DFT results

When Ni3Nb (P63/mmc, No. 194) is calculated with PET-OMat-S (machine-learned potential), the formation enthalpy is -0.3 eV atom⁻¹. In the lab, Ni3Nb (δ) shows a formation enthalpy of -130 kJ/mol.
When ordered Hf2.5Ti0.5CN2 (C2/m, No. 12) is calculated with rSCAN (remark: doubtful: it includes the strain energy of another functional's geometry), the formation enthalpy is -1.8 eV atom⁻¹.